Simulation summary

N2 O1 Si2, primary knock-on nitrogen atom, sinoite structure, axes c < b < a, bonded to 3 Si, 200-atom cell at 0 K, kicked about 3° off [100], 59° from pointing at a bonded neighbour, on a line that passes 1.1 Å from the O atom 2.5 Å ahead, one trajectory after a recoil of 18.8 eV by r2SCAN molecular dynamics → time of maximum potential energy 70.0 fs, PKA displacement at the potential energy maximum 4.68 Å, shortest N-N interatomic distance in the supercell during the trajectory 1.43 Å, closest approach between any nitrogen atom and any oxygen atom in the cell 1.77 Å, closest approach between any nitrogen atom and any silicon atom in the cell 1.53 Å, shortest O-O interatomic distance in the supercell during the trajectory 2.84 Å
InGaAs2, recoiling In atom, CuAu-ordered zinc blende structure, bonded to 4 As, 144-atom cell at 0 K, kicked along [1 0.68 -0.52], 62° from pointing at a bonded neighbour, on a line that passes 1.3 Å from the As atom 4.7 Å ahead, one trajectory after a recoil of 10.9 eV by r2SCAN molecular dynamics → time of maximum potential energy 221.4 fs, PKA displacement at the potential energy maximum 4.07 Å, shortest As-As interatomic distance in the supercell during the trajectory 3.15 Å, closest approach between any arsenic atom and any gallium atom in the cell 2.23 Å, closest approach between any arsenic atom and any indium atom in the cell 2.33 Å, shortest Ga-Ga interatomic distance in the supercell during the trajectory 3.42 Å
GaN in P63mc, recoiling Ga atom, wurtzite structure, bonded to 4 N, 192-atom cell at 0 K, kicked about 3° off [000-1], 69° from pointing at a bonded neighbour, on a line that passes 0.2 Å from the N atom 3.2 Å ahead, one trajectory after a recoil of 51.4 eV by r2SCAN molecular dynamics → time of maximum potential energy 122.2 fs, PKA displacement at the potential energy maximum 2.78 Å, shortest Ga-Ga interatomic distance in the supercell during the trajectory 1.92 Å, closest approach between any gallium atom and any nitrogen atom in the cell 1.21 Å, shortest N-N interatomic distance in the supercell during the trajectory 1.06 Å